Computed values

isolated system of one neutral iridium atom and one neutral lead atom, lowest electronic state found, relative to the separated-atom limit
functional: scalar-relativistic PBE0
remark: not checked against measurements
interaction energy at a separation of 1 Å: 373.9 eV
interaction energy at a separation of 1.1 Å: 239.4 eV